Calculated properties

[r²SCAN] SrAu₃In₃ (Pmmn): average volume per atom = 23.5 Å³/atom
[r²SCAN] HfRuAl (P-62m): average volume per atom = 16.6 Å³/atom
[r²SCAN] Na₂BaRuF₈ (P2/m): average volume per atom = 15.5 Å³/atom
[r²SCAN] Co₃IrSi₂ (Pmc2₁): average volume per atom = 11.4 Å³/atom
[r²SCAN] BaCuSn2S4 (Cmcm): average volume per atom = 23.6 Å³/atom
[r²SCAN] Cs2HgZn3F12 (C2/m): average volume per atom = 16.3 Å³/atom
[r²SCAN] Rh₄InSb₃ (Pm): average volume per atom = 18.6 Å³/atom
[r²SCAN] IrPTe (Pca2₁): average volume per atom = 18.7 Å³/atom
[r2SCAN+rVV10] Rb₂NaBiBr₆ (P2₁/c): average volume per atom = 34.4 Å³/atom
[r²SCAN] SrAuZn₃ (I4mm): average volume per atom = 20.6 Å³/atom
[r²SCAN] LaY₂S₃ (P-3m1): average volume per atom = 22.5 Å³/atom
[r²SCAN] La₂HfN₂Te₂ (I4/mmm): average volume per atom = 22.9 Å³/atom
[r2SCAN+U] CrGeMoO₆ (P4₂nm): average volume per atom = 10.1 Å³/atom
[r2SCAN+U+rVV10] RbTiCl₄ (C2/c): average volume per atom = 29.7 Å³/atom
[r²SCAN] Ba₂NiPo₃O₁₂ (R-3m): average volume per atom = 16.0 Å³/atom
[r²SCAN] Zn4Al3 (C2/m): average volume per atom = 15.8 Å³/atom
[r²SCAN] Li₃Pd₄Ga₂ (P-3m1): average volume per atom = 13.7 Å³/atom
[r²SCAN] Ba₄AgO (Cmcm): average volume per atom = 45.0 Å³/atom
[r²SCAN] La₃Ni₂Rh₂Ge₄ (Immm): average volume per atom = 19.9 Å³/atom
[r2SCAN+U] Li₂MnCl₆ (P2₁/c): average volume per atom = 21.7 Å³/atom
[r2SCAN+rVV10] K3Na2LiI6 (C2/m): average volume per atom = 36.5 Å³/atom
[r2SCAN+rVV10] IrBrCl₂ (Cm): average volume per atom = 23.9 Å³/atom
[r²SCAN] Ti₂Ir₂GaAl (P-6m2): average volume per atom = 14.8 Å³/atom
[r2SCAN+rVV10] Rb₂K₃InI₆ (C2/m): average volume per atom = 44.6 Å³/atom